Simulation summary

We ran PBEsol ΔSCF on r2SCAN+rVV10 geometries on a surface Co atom (bonded to 9 Co, and to 2 C of the adsorbate; 0.3 Å above the adsorbate-free surface's top heavy atom) beside the adsorbed product of the step W(CO)5* → W(CO)4* + CO* (earlier: W(CO)6 dissociates at its bond to CO) on clean Co(0001) (1.19 nm⁻² coverage) (remark: its lab check passed, but had no case like this; the product may have lower forms; about the mean of a spin-split line) and found that its Co 2p3/2 core-level shift with respect to the substrate line is 0.33 eV.